DFT results

| Formula | Symmetry | Case | Theory | Remark | Substitutional energy [eV] |
|---|---|---|---|---|---|
| La2Zn4Al3Si | C222 | substitutional gallium on the zinc site (site 2 of 3), 1/12 substitution | HSE06 | - | -0.3 |
| Ca2CuO3 | Immm | substitutional indium on the copper site, 1/5 substitution | HSE06 | - | 0.3 |
| Hf2Zr5TaN8 | P1 | substitutional oxygen on the nitrogen site (site 8 of 8), 1/16 substitution | r²SCAN | - | -1.7 |
| Te | P3121 | tin on a lattice site, 1/27 substitution | GGA-PBEsol | doubtful | -0.2 |